Simulation summary

Crystal; Symmetry; Method; Result
AlSiCN; P3m1; r²SCAN; "clamped-ion dielectric permittivity ε(∞) 5.36; lowest optical phonon frequency at Γ 258 cm⁻¹; ω_max(Γ) with LO–TO splitting 981 cm⁻¹; average frequency of the IR-active modes 693 cm⁻¹"
CaDy2S4; I-42d; HSE06; "clamped-ion dielectric permittivity ε(∞) 6.57; lowest optical phonon frequency at Γ 57 cm⁻¹; ω_max(Γ) with LO–TO splitting 321 cm⁻¹"
ordered Mg0.75Zn0.25O; Cm; r²SCAN; "clamped-ion dielectric permittivity ε(∞) 3.09; lowest optical phonon frequency at Γ 137 cm⁻¹; ω_max(Γ) with LO–TO splitting 702 cm⁻¹; average frequency of the IR-active modes 453 cm⁻¹"
Li7BiO6; R3; r2SCANh; "clamped-ion dielectric permittivity ε(∞) 3.22; lowest optical phonon frequency at Γ 180 cm⁻¹; ω_max(Γ) with LO–TO splitting 753 cm⁻¹"
Ge3Si; P-4m2; r2SCANh; "clamped-ion dielectric permittivity ε(∞) 13.56; lowest optical phonon frequency at Γ 99 cm⁻¹; ω_max(Γ) with LO–TO splitting 410 cm⁻¹"
PaSbO5; C2/c; HSE06; "clamped-ion dielectric permittivity ε(∞) 3.98; lowest optical phonon frequency at Γ 101 cm⁻¹; ω_max(Γ) with LO–TO splitting 932 cm⁻¹"
Bi2O2(TeO3); Aem2; r2SCANh; "clamped-ion dielectric permittivity ε(∞) 4.74; lowest optical phonon frequency at Γ 32 cm⁻¹; ω_max(Γ) with LO–TO splitting 790 cm⁻¹"
SrLaMgRuO6; Pc; HSE06, on the structure from r2SCAN; clamped-ion dielectric permittivity ε(∞) 4.87
ordered GaTe0.25Se0.75; Cm; r²SCAN; clamped-ion dielectric permittivity ε(∞) 7.28
orthorhombic cadmium orthostannate; -; r2SCANh; "clamped-ion dielectric permittivity ε(∞) 4.39; lowest optical phonon frequency at Γ 78 cm⁻¹; ω_max(Γ) with LO–TO splitting 628 cm⁻¹"
MgHgTe2; R3m; r2SCANh; "clamped-ion dielectric permittivity ε(∞) 7.78; lowest optical phonon frequency at Γ 29 cm⁻¹; ω_max(Γ) with LO–TO splitting 270 cm⁻¹"
CaLaMgTaO6; Pc; r2SCANh; "clamped-ion dielectric permittivity ε(∞) 3.99; lowest optical phonon frequency at Γ 83 cm⁻¹; ω_max(Γ) with LO–TO splitting 790 cm⁻¹"